DFT results

| crystal | symmetry | theory | result |
|---|---|---|---|
| GaLa3Mg2 | P-3m1 | r²SCAN | spectral reflectance R(λ) at 450 nm 58 %; spectral reflectance R(λ) at 550 nm 61 %; spectral reflectance R(λ) at 633 nm 57 %; spectral reflectance R(λ) at 650 nm 57 % |
| CuF8Ni2Sr | Cmmm | r²SCAN+U | electron DOS mass m_de 21 m_e; electron effective density of states (Nc) at 300 K 2.4e+21 cm⁻³; energy difference from the first conduction band to the next with the same spin 2.56 eV; hole mass 9.0 m_e; m*_DOS,h 13 m_e; N_V (300 K) 1.2e+21 cm⁻³ |